Calculated properties

## Sc3InO in Pm-3m, +0.5% uniaxial strain along [111]
LAK results
volume: 18.3 Å^3/atom

## orthorhombic Bi₂Se₃ in Pccn
DFT (PBEsol) results
calculated E_gap: 0.68 eV
experiment: Bi2Se3 (tetradymite, R-3m): band gap = 0.27 eV (298 K)

## tetragonal YTiTaO₆ in P4₂nm
DFT (r2SCAN) results
calculated direct band gap: 2.702 eV

## Pt8Ge in I4/mmm
DFT (r2SCAN) results
mean density of states in a window of roughly ±0.2 eV centred on E_F: 0.975 states/eV per atom

## Ru4FeAl3 in P4/mmm, -2.25% uniaxial strain along [001]
DFT (r2SCAN) results
mean density of states in a window of roughly ±0.4 eV centred on E_F: 0.630 states/eV per atom
largest on-site spin moment: 2.814 μ_B
ΔE vs. the undeformed cell: 6.283 meV/atom
uniaxial stress (tension positive): -6.384 GPa

## rhombohedral ordered Na₀.₅Li₀.₅TaO₃ in R3, ordered R3 structure with 100% unlike-atom pairs
r2SCAN+D3(BJ) results
volume: 11.2 Å^3/atom

## orthorhombic Hf₂FeSi in Cmcm
hybrid DFT (HSE06) results
remark: doubtful: it relaxed to a cell whose proportions differ from the given one's by over 8%
volume: 17.1 Å^3/atom

## hexagonal Y₃Ni₂MnAl₃ in P6̄2m, biaxially strained by -2.25% in the (0001) plane
DFT (PBEsol) results
perpendicular strain ε_⊥ along the (0001) normal: 3.202 %

## monoclinic HfSnS₄ in C2/m, biaxially strained by +1.5% in the (100) plane
rev-vdW-DF2 results
mean density of states in a window of roughly ±0.2 eV centred on E_F: 0.114 states/eV per atom
ΔE vs. the undeformed cell: 4.183 meV/atom
mean biaxial stress (tension positive): 1.978 GPa

## tetragonal ScRuAl₅ in P4/mmm
PET-OMat-S (machine-learned potential) results
bulk modulus K: 99 GPa

## monoclinic MgVI₄ in P2/m
r2SCAN+rVV10 results
net magnetization: 0.50 Bohr magnetons per atom

## HfZr2S6 in P-31m
MACE-MPA-0+D3(BJ) (machine-learned potential) results
Voigt–Reuss–Hill shear modulus: 25.00 GPa
E_Hill: 64.06 GPa
second-order elastic constant C11: 158.7 GPa
second-order elastic constant C12: 34.43 GPa
second-order elastic constant C13: 16.38 GPa
second-order elastic constant C33: 52.86 GPa

## trigonal Rb₂NaTa₃O₉ in P3̄m1
DFT (PBEsol) results
volume: 12.8 Å^3/atom

## HgAlBr4 in P-1
HSE06+D3(BJ) results
remark: doubtful: it includes the strain energy of another functional's geometry
heat of formation: -1.18 eV per atom

## ZnCu2Al2Se6 in P1
TM results
remark: doubtful: it includes the strain energy of another functional's geometry
heat of formation: -0.45 eV per atom

## cubic MnRu₂Zn in Fm3̄m
DFT (PBEsol) results
remark: not the ground state
second-order elastic constant C12: 219.1 GPa
second-order elastic constant C44: 147.5 GPa
largest on-site spin moment: 2.425 μ_B
isotropic Poisson ratio (VRH): 0.357
longitudinal sound velocity v_l (polycrystalline): 5.667 km s⁻¹
polycrystalline transverse sound velocity: 2.672 km s⁻¹